DFT results

At the ωB97M-V//r2SCAN+rVV10 level, B2H6 on wurtzite ZnO(0001) hydroxylated with 5.6 bridging OH per square nanometre (coverage 0.92 per nm², reacted: 1 of its B on 1 O, 1 of its H on 1 Zn, rearranged, and in the adsorbate 1 B-H bond opened, and in the surface 4 Zn-O bonds opened) (remark: not checked against measurements; the slab has an unscreened polarization field; other products may be lower) shows a reactive adsorption energy from the gas (negative if exothermic) of -1.47 eV.
According to rev-vdW-DF2//r2SCAN+rVV10, Hf(NMe2)4 adsorbed on GaAs(110), with one OH on each top Ga and one H on each top As (coverage 0.74 per nm², reacted: HfC8H26N4 (with H2 from the surface, on O)) (remark: not checked against measurements; the surface is metastable, as it has a lower form; other products may be lower) has a reactive adsorption energy from the gas (negative if exothermic) of -3.76 eV.
At the rev-vdW-DF2//r2SCAN+rVV10 level, SiHCl3 adsorbed on the clean GaN(10-10) surface (coverage 1.01 per nm², reacted: split into SiHCl2 (on Ga and N) and Cl (on Ga), 1 Si-Cl bond opened) (remark: not checked against measurements; other products may be lower) shows a reactive adsorption energy from the gas (negative if exothermic) of -2.81 eV.
According to ωB97M-V//r2SCAN+rVV10, GeCl4 on clean monoclinic ZrO2(-111) (coverage 0.75 per nm², reacted: split into GeCl3 (on O and Zr) and Cl (on Zr), 1 Ge-Cl bond opened) (remark: not checked against measurements; other products may be lower) has a reactive adsorption energy from the gas (negative if exothermic) of -2.67 eV.
According to RPBE-D3//r2SCAN+rVV10, SF6-adsorbed hydroxylated bixbyite Y2O3 (111) surface, 3.1 bridging OH groups/nm² (coverage 0.52 per nm², reacted: split into SF3 (unbound) and 3 × F (on Y), 3 S-F bonds opened) (remark: not checked against measurements; other products may be lower) has a reactive adsorption energy from the gas (negative if exothermic) of -1.20 eV.
At the r2SCAN+rVV10 level, adsorbed SiH2Cl2 on a bare β-Si3N4 (10-10) surface (coverage 0.76 per nm², reacted: split into SiH2Cl (on N) and Cl (on Si), 1 Si-Cl bond opened) (remark: not checked against measurements; other products may be lower) shows a reactive adsorption energy from the gas (negative if exothermic) of -4.17 eV.
At the vdW-DF2 level, H2O2/Cu(100), clean surface (coverage 0.99 per nm², reacted: split into 2 × OH (on Cu), 1 O-O bond opened) (remark: the same calculation in r2SCAN+rVV10 missed its lab check; other products may be lower) shows a reactive adsorption energy from the gas (negative if exothermic) of -3.67 eV.
At the vdW-DF2 level, HBr adsorbed on bare ZrN(100) (coverage 0.73 per nm², reacted: split into Br (on Zr) and H (on Zr), 1 Br-H bond opened) (remark: the same calculation in r2SCAN+rVV10 missed its lab check) shows a reactive adsorption energy from the gas (negative if exothermic) of -2.91 eV.
According to rev-vdW-DF2, O2 adsorbed on the clean TiC(100) surface (coverage 0.82 per nm², reacted: split into 2 × O (on C and Ti), 1 O-O bond opened) (remark: the same calculation in r2SCAN+rVV10 missed its lab check; other products may be lower) has a reactive adsorption energy from the gas (negative if exothermic) of -5.10 eV.
According to rev-vdW-DF2//r2SCAN+rVV10, SiMe3(NMe2) adsorbed on bare amorphous Al2O3 (coverage 0.90 per nm², reacted: split into SiC4H12N (on Al and O) and CH3 (on Al), 1 Si-C bond opened) (remark: not checked against measurements; one small patch, and a learned potential made the glass; other products may be lower) has a reactive adsorption energy from the gas (negative if exothermic) of -2.30 eV.
According to rev-vdW-DF2//r2SCAN+rVV10, AlMe2(OiPr) adsorbed on Si(111), with one Cl on each top Si atom (coverage 0.87 per nm², reacted: split into AlC4H10OCl (with Cl from the surface, unbound) and CH3 (on Si), 1 Al-C bond opened) (remark: not checked against measurements; counts from the monomer, though the vapour can be largely dimers; other products may be lower) has a reactive adsorption energy from the gas (negative if exothermic) of -1.39 eV.
At the r2SCAN+rVV10 level, trimethylsiloxy-functionalized α-cristobalite SiO2(101) (2.4 OSiMe3 and 2.4 OH per nm²) with adsorbed CH2 (coverage 0.61 per nm², reacted: C2H5 (with CH3 from the surface, on Si)) (remark: not checked against measurements; one of several forms of this termination; other products may be lower) shows a reactive adsorption energy from the gas (negative if exothermic) of -4.23 eV.
According to r2SCAN+rVV10, the silicon precursor trisilylamine on pristine AlN(10-10) (coverage 1.08 per nm², reacted: split into Si3NH7 (on N) and 2 × H (on Al), 2 Si-H bonds opened) (remark: not checked against measurements; other products may be lower) has a reactive adsorption energy from the gas (negative if exothermic) of -5.32 eV.
According to rev-vdW-DF2, WOCl4/Rh(111), clean surface (coverage 1.01 per nm², reacted: split into WOCl2 (on Rh) and 2 × Cl (on Rh), 2 W-Cl bonds opened) (remark: the same calculation in r2SCAN+rVV10 missed its lab check; other products may be lower) has a reactive adsorption energy from the gas (negative if exothermic) of -3.88 eV.
At the rev-vdW-DF2//r2SCAN+rVV10 level, SiH2I2 adsorbed on hydroxylated bixbyite In2O3(111), with 3.4 bridging OH per nm² (coverage 0.56 per nm², reacted: split into SiH2 (on O) and 2 × I (on In), 2 I-Si bonds opened) (remark: not checked against measurements; other products may be lower) shows a reactive adsorption energy from the gas (negative if exothermic) of -3.17 eV.
At the ωB97M-V//r2SCAN+rVV10 level, SiH2(NHtBu)2 adsorbed on bare Si0.5Ge0.5(100), with buckled dimers (p(2×2)) (coverage 0.41 per nm², reacted: split into SiC4H12N (on Ge and Si) and C4H10N (on Si), 1 Si-N bond opened) (remark: the same calculation in r2SCAN+rVV10 missed its lab check; one random arrangement of the alloy; other products may be lower) shows a reactive adsorption energy from the gas (negative if exothermic) of -3.07 eV.
At the HSE06-D3//r2SCAN+rVV10 level, Si2H6 on Ge(100)(2×1) with a single OH and a single H on each dimer, the OH groups aligned on one side of the row (coverage 0.78 per nm², reacted: split into SiOH3 (with OH from the surface, on Ge) and SiH4 (unbound), 1 Si-H and 1 Si-Si bonds opened and 1 Si-H bond formed) (remark: not checked against measurements; other products may be lower) shows a reactive adsorption energy from the gas (negative if exothermic) of -1.58 eV.
According to r2SCAN+rVV10, Si(OEt)4 adsorbed on bare TiN(111), ending in Ti (coverage 0.68 per nm², reacted: split into SiC6H15O3 (on Ti) and C2H5O (on Ti), 1 Si-O bond opened) (remark: this method missed its lab check; the slab's magnetism is unchecked; the slab's magnetism is probably much exaggerated; other products may be lower) has a reactive adsorption energy from the gas (negative if exothermic) of -4.39 eV.
According to HSE06-D3//r2SCAN+rVV10, SiMe3Cl adsorbed on fluorinated anatase TiO2(001), with 4.7 terminal F per nm² (coverage 0.78 per nm², reacted: split into SiC3H9 (on F) and Cl (on Ti), 1 Si-Cl bond opened) (remark: not checked against measurements; the real surface's reconstruction is left out; other products may be lower) has a reactive adsorption energy from the gas (negative if exothermic) of -0.95 eV.
According to r2SCAN+rVV10, SiHCl3 adsorbed on the clean InP(110) surface (coverage 0.68 per nm², reacted: split into SiHCl2 (on P) and Cl (on In), 1 Si-Cl bond opened) (remark: this method missed its lab check; other products may be lower) has a reactive adsorption energy from the gas (negative if exothermic) of -1.43 eV.
At the r2SCAN+rVV10 level, TaCl5 on clean monoclinic HfO2(001) (coverage 0.95 per nm², reacted: split into TaCl4 (on Hf and O) and Cl (on Hf), 1 Ta-Cl bond opened) (remark: not checked against measurements; the surface is metastable, as it has a lower form; other products may be lower) shows a reactive adsorption energy from the gas (negative if exothermic) of -4.62 eV.
According to RPBE-D3//r2SCAN+rVV10, NF3 adsorbed on the clean Cu2O(111) surface (coverage 0.81 per nm², reacted: split into NO (with O from the surface, unbound) and 3 × F (on Cu), 3 F-N bonds opened) (remark: not checked against measurements; other products may be lower) has a reactive adsorption energy from the gas (negative if exothermic) of -3.55 eV.
At the HSE06-D3//r2SCAN+rVV10 level, XeF2 at the clean hexagonal La2O3(0001) surface (coverage 0.83 per nm², reacted: split into Xe (on La) and 2 × F (on La), 2 Xe-F bonds opened) (remark: not checked against measurements; other products may be lower) shows a reactive adsorption energy from the gas (negative if exothermic) of -4.56 eV.
According to HSE06-D3//r2SCAN+rVV10, O2 adsorbed on the clean GaP(110) surface (coverage 0.80 per nm², reacted: split into 2 × O (on Ga and P), 1 O-O bond opened) (remark: the same calculation in r2SCAN+rVV10 missed its lab check; other products may be lower) has a reactive adsorption energy from the gas (negative if exothermic) of -4.62 eV.